Simulation summary

When ZrN [Fm-3m] (stretched along [111] with all other stress components relaxed to a constant 4 GPa hydrostatic pressure, stress and strain in excess of their hydrostatic values) is calculated with r²SCAN, the distance between the Zr-N neighbours that the load stretches most (at 12.5% tensile strain) is 2.338 Å, the distance between the Zr-N neighbours that the load stretches most (at 15% tensile strain) is 2.353 Å, the distance between the Zr-N neighbours that the load stretches most (at 17.5% tensile strain) is 2.370 Å and the distance between the Zr-N neighbours that the load stretches most (at 20% tensile strain) is 2.388 Å.